Computed values

* SrPtO3 [Imma], -1% biaxial strain in the (100) plane: MACE-MPA-0 (machine-learned potential) strain energy per atom 2.086 meV per atom, average in-plane stress (σxx + σyy)/2 (tensile > 0) -2.543 GPa
* Mg5Au3 [Cmmm, orthorhombic]: r2SCAN crystallographic density Dx 8.087 g/cm^3, mean nearest-neighbor separation 2.797 Å
* W8Hg [I4/mmm]: SG4 V/N 16.2 Å3/atom
* Ta2Zr2MoP5 [P-6m2, hexagonal]: r2SCAN crystallographic density Dx 7.927 g/cm^3, mean nearest-neighbor separation 2.543 Å, lattice constant a 3.392 Å, lattice parameter c 16.71 Å, average nearest-neighbor distance at the 6-coordinate Zr site 2.656 Å